Calculated properties

| formula | symmetry | system | functional | result |
|---|---|---|---|---|
| monoclinic AlTaO4 | #12 | - | r2SCAN | ΔE_f -3.2 eV per atom |
| spinel MgSc2S4 | - | - | r2SCAN+rVV10 | B_0 78 GPa |
| orthorhombic NaAlO2 | #33 | - | r2SCAN | average volume per atom 12 Å^3/atom |
| rhombohedral RaSiO3 | #166 | - | r2SCAN | theoretical density 7.99 g/cm^3; decomposition energy ΔE_d (compound minus competing phases) 309 meV atom⁻¹; cohesive energy of the solid 5.79 eV per atom |
| hexagonal Ba3BiBO3 | #194 | temperature: 900, bands: hse06, carriers: holes, doping: 19 | strained cells' stresses (r2SCAN+rVV10) | P-wave modulus (AMSET input) 87 GPa |
| 1T-HfSe2 | P-3m1 | temperature: 600, bands: hse06, carriers: holes, doping: 19 | perturbation theory (r2SCAN) | clamped-ion permittivity ε_∞ used for AMSET transport calculations 9.5 |
| monoclinic ZnSiAsP | #9 | - | r2SCAN | r2SCAN-calculated ε_inf 10.21 |
| orthorhombic CaSc2O4 | #62 | temperature: 300, grain: 20, mass of: Sc, mass: 175.0 | Boltzmann equation in r2SCAN, with Sc's mass set to 175 | relative coherence contribution to the lattice thermal conductivity at 300 K (BTE, r2SCAN, one element's mass changed) 6.57 %; 4-phonon to total scattering rate ratio τ_4ph⁻¹/τ_tot⁻¹ for heat-carrying modes with one element's mass rescaled (phonon BTE, r2SCAN, 300 K) 6.2 %; Λ_50 at 300 K (phonon BTE, r2SCAN, mass of one element changed) 21.6 nm; lattice thermal conductivity along the a axis at 300 K from the Boltzmann transport equation in r2SCAN with the atomic mass of one element changed 3.93 W/m·K; phonon thermal conductivity along the b axis at T = 300 K from r²SCAN Boltzmann transport calculations with the mass of one atomic species modified 10.47 W/m·K; κ_ph ∥ c (300 K, phonon BTE, DFT-r2SCAN, modified mass for one element) 3.79 W/m·K |
| (100)-oriented orthorhombic SrCaSi surface | #62 | - | r2SCAN+rVV10 | surface energy σ 0.8 J/m^2 |
| Co(VO)2(PO4)2 | P21/c | - | r2SCAN+U | highest magnetic moment on any atom 2.61 Bohr magnetons; magnetization 0.00 T; energy of the lowest non-ferromagnetic order relative to the ferromagnetic state -2 meV per magnetic atom |
| hexagonal HfTaNi6 | #187 | - | r2SCAN | B_0 223 GPa |
| SrAg2GeTe4 | I222 | - | Boltzmann equation in r2SCAN+rVV10 | average relative linewidth ⟨Γ/ω⟩ at 300 K from the r2SCAN phonon Boltzmann equation 20.13 % |
| orthorhombic InAlN2 | #33 | - | HSE06 | lattice thermal conductivity along the a axis at 300 K from the Boltzmann transport equation with HSE06 52.60 W/m·K; lattice thermal conductivity along the b axis at 300 K from the Boltzmann transport equation with HSE06 56.27 W/m·K; c-axis lattice thermal conductivity at 300 K from the Boltzmann transport equation with HSE06 55.62 W/m·K; phonon mean free path at which the normalized cumulative κ_L reaches 0.5 (BTE with HSE06, T = 300 K) 594.1 nm; directionally averaged lattice thermal conductivity κ_L of the isotopically pure crystal at 300 K from the HSE06 phonon BTE 55.09 W/m·K; 4-phonon scattering normalised by total scattering for heat-transporting modes at 300 K (phonon Boltzmann equation, HSE06 hybrid DFT) 2.9 % |
| Fe3GaSn2 | P6/mmm | - | r2SCAN | ΔE_f 0.0 eV per atom |
| In5Se5Cl | P21/m | - | G0W0 from r2SCAN (with r2SCAN's spin-orbit coupling added) | smallest direct bandgap in single-shot GW (G₀W₀) with spin–orbit effects 1.68 eV; calculated difference between the direct and fundamental band gaps (G0W0+SOC) 0.06 eV |
| Li3AsO4 | Pmn21 | temperature: 300, mass of: Li, mass: 39.0 | Boltzmann equation in r2SCAN, with Li's mass set to 39 | relative coherence contribution to the lattice thermal conductivity at 300 K (BTE, r2SCAN, one element's mass changed) 3.46 %; 4-phonon to total scattering rate ratio τ_4ph⁻¹/τ_tot⁻¹ for heat-carrying modes with one element's mass rescaled (phonon BTE, r2SCAN, 300 K) 5.8 %; Λ_50 at 300 K (phonon BTE, r2SCAN, mass of one element changed) 53.5 nm; lattice thermal conductivity along the a axis at 300 K from the Boltzmann transport equation in r2SCAN with the atomic mass of one element changed 9.98 W/m·K; phonon thermal conductivity along the b axis at T = 300 K from r²SCAN Boltzmann transport calculations with the mass of one atomic species modified 8.89 W/m·K; κ_ph ∥ c (300 K, phonon BTE, DFT-r2SCAN, modified mass for one element) 12.44 W/m·K |